According to r2SCAN molecular dynamics, one impact of a neutral 25 eV He atom on Si(100)-(2×1) surface with all dimers doubly occupied by H (one per dimer atom) (incident along the normal, on a line that passes 1.92 Å from Si 1.2 Å below the top and 0.14 Å from Si 2.5 Å below the top, slab at 0 K, depths below the host's highest atom, negative above it) (remark: the pseudopotentials make the closest collision's repulsion too low; one trajectory, not a mean) has a projectile depth position (t = 12.1 fs) of 1.56 Å, a projectile depth position (t = 13.1 fs) of 1.69 Å, a projectile depth position (t = 18.8 fs) of 0.74 Å, a projectile depth position (t = 23.6 fs) of -0.40 Å, a projectile depth position (t = 30.8 fs) of -2.10 Å and a projectile depth position (t = 35.6 fs) of -3.24 Å.